Computed values

Calculations on In-site Tc ($\mathrm{Tc_{In}}$) in bixbyite diindium trioxide (charge +3, spin 1/2, on the In site with 6 O at a mean 2.19 Å, about C2 symmetry, nucleus: In with 6 O at 2.10 to 2.34 Å, 3.4 Å from the atom with the most spin, mean of 2 alike) with DD-PBE0 on HSE06 geometries yield a NQCC of ¹¹⁵In of 146 MHz and a N↑ − N↓ in the atom's Voronoi cell of 0.008 electrons.